Simulation summary

1. SrMg2O3 (Immm, orthorhombic): r²SCAN nearest neighbours (Mg–O) 2.00 Å, nearest neighbours (Sr–O) 2.66 Å
2. Zn2PN3 (Cmc21): r²SCAN nearest neighbours (P–N) 1.61 Å, nearest neighbours (Zn–N) 2.00 Å
3. Ti5S8 (C2/m, monoclinic): r²SCAN nearest neighbours (Ti–S) 2.38 Å
4. β′-MoO3: r²SCAN nearest neighbours (Mo–O) 1.72 Å
5. SrCu2O3 (Cmmm, orthorhombic): r²SCAN nearest neighbours (Cu–O) 1.89 Å, nearest neighbours (Sr–O) 2.63 Å
6. wurtzite CdSe (P63mc): r2SCAN+rVV10 nearest neighbours (Cd–Se) 2.64 Å
7. CaRhSn (P4/nmm, tetragonal): r2SCAN+rVV10 nearest neighbours (Rh–Sn) 2.66 Å, nearest neighbours (Ca–Rh) 3.10 Å
8. Zr3TaC4 (Pm-3m, cubic): r²SCAN nearest neighbours (Ta–C) 2.32 Å, nearest neighbours (Zr–C) 2.32 Å
9. ZrBr (R-3m, rhombohedral): r2SCAN+rVV10 nearest neighbours (Zr–Br) 2.77 Å
10. TiS3 (P21/m, monoclinic): r2SCAN+rVV10 nearest neighbours (S–S) 2.04 Å, nearest neighbours (Ti–S) 2.46 Å
11. KNbPdTe3 (P21/m, monoclinic): r2SCAN+rVV10 nearest neighbours (Pd–Te) 2.66 Å, nearest neighbours (Nb–Te) 2.70 Å, nearest neighbours (K–Te) 3.45 Å
12. Nb3TeI4Cl3 (P3m1, trigonal): r2SCAN+rVV10 nearest neighbours (Nb–Cl) 2.44 Å, nearest neighbours (Nb–Te) 2.70 Å, nearest neighbours (Nb–I) 2.88 Å